an isolated pair of neutral Li and Cd atoms, lowest electronic state found | scalar-relativistic r2SCAN | energy of the highest occupied orbital at an internuclear distance of 0.1 Å -5.53 eV | energy of the highest occupied orbital at an internuclear distance of 0.125 Å -5.48 eV | energy of the highest occupied orbital at an internuclear distance of 0.15 Å -5.47 eV | energy of the highest occupied orbital at an internuclear distance of 0.2 Å -5.41 eV | energy of the highest occupied orbital at an internuclear distance of 0.25 Å -4.70 eV | energy of the highest occupied orbital at an internuclear distance of 0.3 Å -4.38 eV
a free-standing (111) film of 3 cation layers cut from polar orthorhombic (Pca21) ZrO2, polar axis c, with 4 H2O taken up on each face per 46 Å² cell | r2SCAN+rVV10 (remark: not checked against measurements) | average M–O_2c bond length on the negative polar face 2.03 Å | mean Bader charge q<sub>B</sub> of oxygen with 2 cation neighbours at the negatively polarised face -1.29 e | average M–O_3c bond length on the negative polar face 2.13 Å | mean Bader charge q<sub>B</sub> of oxygen with 3 cation neighbours at the negatively polarised face -1.32 e | average M–O_4c bond length on the negative polar face 2.20 Å | mean Bader charge q<sub>B</sub> of oxygen with 4 cation neighbours at the negatively polarised face -1.34 e
zinc-blende Si<sub>0.5</sub>Ge<sub>0.5</sub> (space group #216), interstitial copper atom, an ordered alloy, in its lowest form at each charge | HSE06 hybrid DFT (remark: not checked against measurements) | formation energy relative to the unstrained crystal at -1.5% hydrostatic volume strain, defect charge 0 60 meV | formation energy relative to the unstrained crystal at +1.5% hydrostatic volume strain, defect charge 0 -58 meV | formation enthalpy change of the defect in charge state 0 with -2% equibiaxial strain in the (001) plane 70 meV | formation enthalpy change of the defect in charge state 0 with +2% equibiaxial strain in the (001) plane -138 meV | formation energy relative to the unstrained crystal at -1% strain under [110] uniaxial stress, defect charge 0 19 meV | formation energy relative to the unstrained crystal at +1% strain under [110] uniaxial stress, defect charge 0 -31 meV
In-Ga-Zn oxide (amorphous, 2:3:1 metal atomic ratio), O atom (of a hydroxyl; neighbours Ga at 1.91 Å (which has 4 O), Ga at 1.98 Å (5 O), In at 2.50 Å (6 O); H at 0.983 Å; 0.98 Å from the defect) at interstitial H (charge +1; as a hydroxyl; nearest metals Ga at 2.4 Å, Ga at 2.5 Å, Ga at 2.8 Å, Ga at 2.8 Å and In at 3.2 Å) | LAK ΔSCF on r2SCAN geometries (remark: a learned potential made the glass; without the cell's charged background, about 0.2 eV higher per unit of positive charge) | ΔBE(O 1s) relative to the O mean in the defect-free film 2.16 eV
AlN(10-10) with 1 ML NH<sub>2</sub> atop surface Al and 1 ML H atop surface N (one per site), band of the wag of NH2 bonded to Al (one mode per cell) at the reacting site after the step N-H* + HfCl4 → N-HfCl3* + HCl, 0.9 nm² cell | rev-vdW-DF2 (remark: not checked against measurements; the product may have lower forms; less sure, as it couples to atoms that were held) | infrared intensity I<sub>⊥</sub> (per cell, field perpendicular to the surface plane) 1.2 km/mol
Br⁻ production by DEA to gas-phase TaCl<sub>2</sub>Br<sub>3</sub> with TaCl<sub>2</sub>Br<sub>2</sub> as the neutral fragment | B2GP-PLYP-D3(BJ)//ωB97X-D3(BJ) (remark: not checked against measurements) | thermochemical threshold at 0 K -0.16 eV
HfO<sub>2</sub> on SiO<sub>2</sub>/Si(110), O atom (bonded to 2 Si at 1.62 to 1.65 Å with an angle of 138°; 3.3 Å from the defect's centre; 0.7 Å into the amorphous SiO2 from the Si/SiO2 interface at the channel's upper face) at a Si dangling bond (backed by three Si, a centre of the Pb family) (charge +1; 1.1 Å into the Si from the Si/SiO2 interface at the channel's upper face) in a stack | PBEsol ΔSCF on HSE06 geometries (remark: atoms' shifts narrowly missed their lab check; one small model of the interface) | E<sub>B</sub>(O 1s) − mean E<sub>B</sub>(O 1s, interior of defect-free a-SiO<sub>2</sub> on the upper channel face) -0.17 eV | initial-state part of the O 1s shift (relative to the mean line inside the amorphous SiO2 on the channel's upper face without the defect) 0.51 eV | final-state (screening) part of the O 1s shift (relative to the mean line inside the amorphous SiO2 on the channel's upper face without the defect) -0.68 eV
polar orthorhombic (Pca21) HfO<sub>2</sub> with Si on 3.12% of the cation sites, stress-free, one quasi-random Hf31SiO64 cell, uniform polarization reversal with oxygen crossing the cation planes, through Pbcm | r2SCAN+rVV10 (remark: not checked against measurements) | ferroelectric switching barrier 180.1 meV per formula unit | relative energy of the reversed state (initial state = 0, dopants not redistributed) 0.1 meV per formula unit | ½ΔP on switching, c-axis component 73.3 μC cm⁻²
In-Ga-Zn oxide (amorphous, 1:1:2 metal atomic ratio), O atom (of a hydroxyl; neighbours Ga at 1.90 Å (which has 4 O), Zn at 2.07 Å (5 O); H at 0.978 Å; 0.98 Å from the defect) at interstitial H (charge +1; as a hydroxyl; nearest metals Ga at 2.4 Å, Zn at 2.6 Å, Zn at 2.8 Å, Ga at 2.8 Å and In at 3.0 Å) | LAK on r2SCAN geometries (remark: such values missed their lab check; a learned potential made the glass) | ¹⁷O NMR quadrupolar coupling parameter C_Q -5.87 MHz | η<sub>Q</sub> 0.73
CH* → C* + H* on Ni(111) | optB88-vdW//rev-vdW-DF2 (remark: not checked against measurements) | surface reaction energy ΔE, each adsorbate in its own cell 0.48 eV
HfO<sub>2</sub> (hafnium oxide), O primary knock-on atom (PKA), monoclinic baddeleyite structure, axes a < b < c, β = 99°, bonded to 4 Hf, 192-atom cell at 0 K, kicked along [0.99 -1 -0.94], 71° from pointing at a bonded neighbour, on a line that passes 0.1 Å from the O atom 3.6 Å ahead | r2SCAN molecular dynamics (remark: may be off, as a trajectory didn't conserve energy well) | max. KE of any other atom (E<sub>PKA</sub> = 13.1 eV) 2.6 eV | max. KE of any other atom (E<sub>PKA</sub> = 14.3 eV) 2.4 eV
unimolecular decomposition CoCl<sub>2</sub>⁻ → Cl + CoCl⁻ in vacuum | ωB97M-V//ωB97X-D3(BJ) (remark: not checked against measurements) | fragmentation energy at 0 K 5.33 eV
gaseous MnCl(CO), name: carbonylchloromanganese | r2SCAN-D4//ωB97X-D3(BJ) (remark: not checked against measurements) | vertical IP 7.84 eV | AIE 7.49 eV | E(neutral) − E(anion) with both at the neutral equilibrium geometry 1.15 eV
amorphous Ga-Zn-O with Ga:Zn = 5:1, O atom (bonded to 3 Ga; 3.62 Å from the defect) at an O vacancy (charge +2; the missing O was bonded to 4 Ga; nearest metals Ga at 1.9 Å, Ga at 2.1 Å, Ga at 2.2 Å, Ga at 2.4 Å and Ga at 3.6 Å) | HSE06 on r2SCAN geometries (remark: such values missed their lab check; a learned potential made the glass) | ¹⁷O NMR quadrupolar coupling parameter C_Q 5.93 MHz
Ni(CH<sub>2</sub>CHCH<sub>2</sub>)(ads) on NiSi<sub>2</sub>(111) with Si termination | rev-vdW-DF2 | shortest Ni–Si bond length between adsorbate and surface 2.28 Å | minimum Ni(ads)-Ni(surf) bond distance 2.59 Å | shortest C–Si bond length between adsorbate and surface 1.93 Å | longest C-H bond length in the adsorbate 1.10 Å | longest Ni-C bond length in the adsorbate 2.13 Å | maximum C-C bond length within the adsorbate 1.50 Å
gaseous Ir(CO)(CNMe)⁺, singlet, cation of: carbonyl(methyl isocyanide)iridium | r2SCAN-D4//ωB97X-D3(BJ) (remark: a ground state's spin is unsure; the ion may have a lower form) | ΔE(singlet → triplet) excluding zero-point energy 0.32 eV
bare Cu(111), inhibitor layer of hexanethiol (bound by HexSH → C6H13S* + ½ H2), 1.48 nm² cell | r2SCAN+rVV10 (remark: this method missed its lab check on layers' densities and losses) | saturation coverage, until sites run out or further molecules gain over 1.3 eV less than the first 6.1 molecules per nm²
ε-cobalt monosilicide, silicon-site boron | r2SCAN meta-GGA (remark: not checked against measurements) | defect relaxation volume -3.3 Å3 | local magnetic moment on the solute atom 0.0 μ_B | defect-induced magnetic moment change ΔM 1.8 μ_B | rate of change of formation energy with (001) in-plane biaxial tensile strain 64 meV/% | slope of defect formation energy vs. axial tensile strain, uniaxial stress in the [100] direction 23 meV/%
second transition state in the aqueous cleavage of the Si-N bond of Si(OPO(OH)2)(OH)2-NHSiH3 (a cluster model of nitride in phosphoric acid) by water (helped by H3PO4), 3 further explicit waters, etchant at 1 mol/L, associative path; at this point: H transfer | B3LYP-D4/C-PCM | length of the Si–N bond to the leaving group 1.983 Å | magnitude of the imaginary wavenumber 524 cm⁻¹
AlH<sub>2</sub>(N(CH<sub>3</sub>)<sub>3</sub>)(a) → AlH(N(CH<sub>3</sub>)<sub>3</sub>)(a) + H(a) on RuAl (100) with Al termination | harmonic transition-state theory on r2SCAN+rVV10//rev-vdW-DF2 (remark: the same calculation in rev-vdW-DF2 missed its lab check on barriers) | log10(k<sub>f</sub>/s⁻¹) at 200 °C 1.0 | log10(k<sub>f</sub>/s⁻¹) at 300 °C 3.2 | log10(k<sub>f</sub>/s⁻¹) at 400 °C 4.8 | base-10 logarithm of the per-site reverse rate constant in s⁻¹ at 300 °C and unit coverages 10.8
O<sub>3</sub> on unpassivated amorphous InGaZnO<sub>4</sub>, coverage 0.86 per nm², intact | r2SCAN+rVV10 (remark: the gap nearly closes, so it's sensitive to the cell and method; one small patch, and a learned potential made the glass) | surface preparation energy (distortion to the adsorption geometry) 0.49 eV | adsorbate deformation energy 0.16 eV | interaction energy between the deformed adsorbate and the deformed surface -1.67 eV | nonlocal dispersion contribution to the adsorption energy -0.17 eV | change in zero-point vibrational energy on adsorption 0.03 eV | maximum harmonic frequency of the adsorbate 1033 cm⁻¹
gaseous Sb(NMe2)2⁻, singlet, anion of: bis(dimethylamido)antimony | ωB97X-D3(BJ) | Hirshfeld charge q(Sb) -0.19 e | Hirshfeld fragment charge of each dimethylamide ligand -0.40 e
BCl<sub>2</sub>(ads) on B-precovered Mo(110) with an B areal density of 23.2 × 10^14 cm⁻², 1.12 nm² cell | r2SCAN+rVV10//rev-vdW-DF2 (remark: the same calculation in rev-vdW-DF2 missed its lab check on clean surfaces) | E<sub>f</sub> [HCl(g)/BH<sub>3</sub>(g)/H<sub>2</sub>(g) reference] -2.86 eV
wurtzite GaN co-doped with Be on 4.17% of cation sites and O on 4.17% of anion sites, stress-free, one quasi-random Ga46Be2N46O2 cell | HSE06 hybrid DFT (remark: not checked against measurements) | a-axis lattice constant 3.175 Å | c-axis lattice parameter 5.150 Å
gaseous NiF(dmamp)⁻, doublet, anion of: (1-dimethylamino-2-methyl-2-propoxo)fluoronickel | ωB97X-D3(BJ) | zero-point energy correction 5.466 eV
Ru(0001) (clean surface), reaction C6H13S* → C6H12 + SH* at a full inhibitor layer of hexanethiol (bound by HexSH → C6H13S* + ½ H2; 5.7 per nm²), 1.57 nm² cell | optB88-vdW//r2SCAN+rVV10 (remark: r2SCAN+rVV10 missed its lab check on layers' densities and losses; other bonds change too) | reaction energy including product desorption 2.08 eV | reaction energy for desorption of the gaseous product 0.78 eV
β-Si3N4(0001) with 6.0 NH2 and 6.0 NH per nm², reaction N-H* + SiPh(OMe)3 → N-SiPh(OMe)2* + MeOH (first ligand exchange), 1.50 nm² cell | rev-vdW-DF2//r2SCAN+rVV10 (remark: not checked against measurements) | adsorption energy of the reactant before it reacts (negative values mean binding) -0.66 eV | reaction energy with both reactants and products at infinite separation -0.11 eV | overall reaction energy at the best site found, separated reactants to separated products -0.16 eV | energy of reaction from isolated reactants to adsorbed products, before any product desorbs -0.52 eV | energy cost of desorbing the gaseous product from the surface 0.42 eV
iridium (111) surface, bare before adsorption, with 1.3 × 10¹⁴ H atoms/cm² adsorbed, 0.76 nm² cell | r2SCAN+rVV10 (remark: from a provisional projection) | ⟨ICOHP⟩ of intact Ir–Ir back bonds, before modification, surface Ir sites taking up 1 added H -1.53 eV | final-state average ICOHP of the unbroken back bonds to Ir of surface Ir atoms having 1 added H neighbours -1.41 eV
ZnSe (space group F-43m), coherent twin boundary on (111), a rotation twin, with 10×10²⁰ free holes per cm³ | PBEsol on r2SCAN geometries (remark: not checked against measurements) | fault energy per unit area 10.2 mJ/m²
a-SiO<sub>2</sub> with a surface OH coverage of 4.1 per nm², reaction CH3O3S* + H* → MeSO3H at a full inhibitor layer of methanesulfonic acid (bound by MeSO3H + OH* → CH3SO3* + H2O; 3.4 per nm²), 1.45 nm² cell | transition-state theory on optB88-vdW//r2SCAN+rVV10 (remark: r2SCAN+rVV10 missed its lab check on layers' densities and losses; one patch of a glass that a learned potential made; the adsorbed product is no minimum; the loss may only thin the layer; the products lie above the transition state; the slab has a lower form) | log10 of the site-normalised net rate (s⁻¹) at 150 °C, parallel reactions not considered -4.9 | log10 of the site-normalised net rate (s⁻¹) at 250 °C, parallel reactions not considered -0.5 | log10 of the site-normalised net rate (s⁻¹) at 350 °C, parallel reactions not considered 2.5 | log10 of the site-normalised net rate (s⁻¹) at 450 °C, parallel reactions not considered 4.6
clean GaAs(110), reaction P (adatom) + As (top layer) → P (top layer) + As (adatom) (an adatom's exchange into the top layer), 1.35 nm² cell | transition-state theory on HSE06-D3(BJ)//r2SCAN+rVV10 (remark: not checked against measurements; a lower path may exist) | log10 k (k in s⁻¹) at 400 °C 7.7 | log10 k (k in s⁻¹) at 550 °C 8.6 | log10 k (k in s⁻¹) at 700 °C 9.2
product complex of the gas-phase reaction Si(CH3)3(N(CH3)2) + Si(NH2)(OSiH3)3 → Si(CH3)3(NHSi(OSiH3)3) + HN(CH3)2, singlet; second reactant: a molecular model of an amino group on oxide; surface modeled: silicon oxynitride | PW6B95-D3(BJ)//ωB97X-D3(BJ) (remark: not checked against measurements) | H(298 K) − ΣH(free reactants, 298 K) -56.0 kJ/mol